Simulation summary

Crystal  Symmetry  Method  Result
La-Ga-Sn compound La6GaSn  P4/mmm  DFT (r2SCAN)  mean Bader basin volume V_Bader of La 28.8 Å³; mean Bader basin volume V_Bader of Ga 35.7 Å³; mean Bader basin volume V_Bader of Sn 41.3 Å³
Sr2CeI6 (strontium cerium iodide)  C2/m  r2SCAN+rVV10  m(Ce) 1.57 Bohr magnetons
triiron silicide (Fe3Si)  P63/mmc  DFT (r2SCAN)  bare Drude plasma energy 4.76 eV; smallest eigenvalue of the unscreened plasma frequency tensor 4.14 eV; lowest plasmon frequency 19.73 eV; solar absorptivity of the opaque material 40 %; luminous transmittance of a 10 nm thick film 19 %; width of the hyperbolic frequency range 0.00 eV
LuPtP (lutetium platinum phosphide)  P-6m2  DFT (r2SCAN)  per-atom electron population of the occupied Lu(5d) states 2.1; occupied Lu 5d band centre relative to EF -3.49 eV; per-atom electron population of the occupied Lu(4f) states 14; occupied Lu 4f band centre relative to EF -5.21 eV; per-atom electron population of the occupied Pt(5d) states 8.9; occupied Pt 5d band centre relative to EF -4.20 eV
CuZr4S8 (copper zirconium sulfide)  F-43m  DFT (r2SCAN)  Cu–S nearest-neighbor distance 2.30 Å; Zr–S nearest-neighbor distance 2.55 Å
Mg5Al2Sb6 (magnesium aluminum antimonide)  Pbam  hybrid DFT (HSE06)  calculated bandgap 0.0 eV
Zr6ZnAs2 (zirconium zinc arsenide)  P-62m  DFT (r2SCAN)  per-atom electron population of the occupied As(4p) states 3.8; occupied As 4p band centre relative to EF -3.70 eV
Pb2HgNpO6  R3  hybrid DFT (HSE06)  calculated smallest valence-to-conduction band separation at the same k-point 3.00 eV
Rb4NpPu3S8  R-3m  r2SCAN+rVV10  m(Np) 3.64 Bohr magnetons; m(Pu) 4.77 Bohr magnetons
matlockite-type lead bromofluoride  -  DFT (r2SCAN)  incompressibility 38 GPa
Bi2NiRhO6  P21/c  r2SCAN+U  per-atom electron population of the occupied Bi(6s) states 1.8; occupied Bi 6s band centre relative to EF -8.96 eV; per-atom electron population of the occupied Bi(6p) states 1.3; occupied Bi 6p band centre relative to EF -4.67 eV; per-atom electron population of the occupied Ni(3d) states 8.2; occupied Ni 3d band centre relative to EF -3.77 eV
AgCu2PS4  Pmn21  DFT (r2SCAN)  shear modulus G 27.9 GPa; elastic modulus (E) 74.8 GPa; Poisson's ratio ν 0.34; theoretical density 4.43 g/cm3; bulk modulus of elasticity 77.1 GPa; elastic anisotropy (universal index) 0.28